First-principles data

We ran r2SCAN on MoNi5 (P-62m) and found that its TC is 25 K, its T_MFA is 32 K, its Weiss temperature is 32 K and its bandwidth of the spin-wave dispersion is 115 meV.
When Cu1 Sc3 Sn3 (#12) is calculated with r2SCAN, the elastic tensor component C11 is 150 GPa, the elastic tensor component C12 is 45.2 GPa, the elastic tensor component C13 is 34.8 GPa, the elastic tensor component C22 is 119 GPa, the elastic tensor component C23 is 78.4 GPa and the elastic tensor component C33 is 137 GPa.
We ran r2SCAN on Sc2Ni3Ga (P63/mmc) and found that its mean atomic volume is 14.1 Å^3/atom.
We ran r2SCAN on TiNb3Al2C2 (P3m1) and found that its bare intraband plasma frequency ħω_p is 3.66 eV, its smallest principal value of unscreened ħω_p is 1.92 eV, its lowest plasmon energy ħω_pl is 19.10 eV, its αs (opaque sample) is 48 %, its T_lum (film thickness 10 nm) is 29 % and its width of the energy range where the principal components of Re ε differ in sign is 0.00 eV.
When Ge1 Ta1 (#71) is calculated with r2SCAN, the electronic DOS at the Fermi energy is 0.21 per eV per atom.
We ran r2SCAN on Sc8CTe4Se3 (R-3m) and found that its electronic DOS at the Fermi energy is 0.40 per eV per atom.
When MnVO4·H2O (C2/c) is calculated with r2SCAN+U shifted to the HSE06 gap, the RI at 589 nm (55° from the c axis) is 1.92, the b-axis refractive index at 589 nm is 2.07 and the refractive index at 589 nm in a direction 33° from the a axis is 2.14.
When Er1 Ho1 Na2 S4 (#10) is calculated with r2SCAN shifted to the HSE06 gap (remark: 4f levels left out), the direct optical absorption onset E_onset at 1 μm⁻¹ is 4.07 eV, the computed offset of the absorption onset above the band gap is 0.84 eV, the direct optical absorption onset E_onset at 10 μm⁻¹ is 4.13 eV, the direct absorption coefficient at 589 nm is 0.00 per μm and the theoretical maximum power conversion efficiency of a 0.5 μm thick solar cell from direct absorption is 0.0 %.
When Cu2 Ni1 Zr3 (#65) is calculated with r2SCAN, the computed VBM–CBM gap is 0.00 eV.
We ran r2SCAN+rVV10 shifted to the HSE06 gap on Cs2 Pt1 S4 V1 (#70) and found that its computed offset of the absorption onset above the band gap is 0.19 eV, its direct optical absorption onset E_onset at 10 μm⁻¹ is 1.14 eV, its direct absorption coefficient at 589 nm is 4.2 per μm and its theoretical maximum power conversion efficiency of a 0.5 μm thick solar cell from direct absorption is 21.5 %.
We ran r2SCAN on Ag2 Ir1 La3 (#65) and found that its L* value is 77, its CIELAB a* is -3, its CIELAB yellow-blue coordinate b* is 1 and its C* value in CIELAB color space is 3.
We ran r2SCAN on Au1 Co1 Sc4 (#15) and found that its L* value is 75, its CIELAB a* is 0.00, its CIELAB yellow-blue coordinate b* is 5 and its C* value in CIELAB color space is 5.